Calculated properties

With PBEsol, we obtain for monoclinic BaAl₂ZrO₆ (space group P2₁/c) a hole mass (harmonic mean over directions) of 1.410 m_e. Calculations on orthorhombic Mo₃V (space group Cmcm) with PET-OMat-S (machine-learned potential) yield a lowest optical phonon at the zone centre (negative if imaginary) of 144.8 cm⁻¹. With HSE06, we obtain for rhombohedral Mn₆Te₅S (space group R3) (+1.6% uniaxial strain along [11-20]) a volume of 23.9 Å³ per atom. Calculations on Y3InN (space group Pm-3m) with PBEsol yield a shear modulus (Hill average) of 70.10 GPa, a Young's modulus (Hill average) of 168.5 GPa, an elastic constant C11 of 193.7 GPa, an elastic constant C12 of 44.56 GPa, an elastic constant C44 of 67.28 GPa and a Poisson's ratio (Hill average) of 0.202. Calculations on tetragonal Eu₄Sb₂O (space group I4/mmm) (+2.4% biaxial strain in the (001) plane) with PBEsol yield a strain normal to the (001) plane of -1.365 %. With PBEsol, we obtain for Föppl-structure dilithium peroxide a lowest optical phonon at the zone centre (negative if imaginary) of 134.4 cm⁻¹, a mean electronic relative permittivity of 3.209, a long-wavelength refractive index (mean over directions) of 1.792 and a birefringence (extraordinary less ordinary index) of 0.335. With r2SCAN, we obtain for monoclinic Pd₂Ni₃In₂ (space group C2/m) a shortest distance from In to its first shell of neighbours of 2.681 Å and a longest distance from In to its first shell of neighbours of 2.886 Å. With PET-OMat-S (machine-learned potential), we obtain for trigonal TiNb₃Co₈ (space group P3m1) an energy of formation of -0.19 eV per atom. With r2SCAN, we obtain for trigonal Hf₃TiC₂O₂ (space group P3̄m1) an energy of formation of -1.93 eV per atom. With r²SCAN+SOC, we obtain for orthorhombic Au₂Ag₆As (space group Immm) a density of states within about 0.2 eV of the Fermi level of 0.284 states/eV per atom. With PBEsol, we obtain for triclinic ordered HgTe₀.₅S₀.₅ (space group P1) (+1.2% uniaxial strain along [100]) a lattice constant a of 4.448 Å, a lattice constant b of 7.462 Å, a lattice constant c of 10.57 Å, a density of 8.638 g/cm³, a mean distance to the nearest neighbour of 2.540 Å and a shortest distance from Hg to its first shell of neighbours of 2.417 Å. With PBEsol, we obtain for rhombohedral Pb₃ZnS₃Se (space group R3m) a theoretical band gap of 0.00 eV. With rVV10, we obtain for trigonal Re₂Sn₂S₇Se (space group P3m1) a lowest optical phonon at the zone centre (negative if imaginary) of 19.74 cm⁻¹. With r2SCAN, we obtain for La6TiNbBi10 (space group P-31m) (-0.5% biaxial strain in the (0001) plane) a density of states within about 0.4 eV of the Fermi level of 0.496 states/eV per atom. With PBEsol, we obtain for SiC2N4 (space group Pn-3m) (+2.4% biaxial strain in the (111) plane) a theoretical band gap of 4.18 eV. With PET-OMat-S (machine-learned potential), we obtain for rhombohedral In₃Ga₄PAs₆ (space group R3m) a volume of 25.9 Å³ per atom.